DFT results

* Cu [Fm-3m, No. 225], Al substituting for Cu at an intrinsic stacking fault (ISF) on (111): r2SCAN (remark: this method missed its lab check) change in fault energy per 1% of sites, estimated for a dilute random solid solution -4.7 mJ/m²
* the gas-phase dissociative electron attachment e⁻ + tmeda → (CH3)2NCH2CH2 + NMe2⁻, parent molecule: tetramethylethylenediamine: PBE0-D3(BJ)//ωB97X-D3(BJ) (remark: not checked against measurements) thermochemical threshold at 0 K 2.70 eV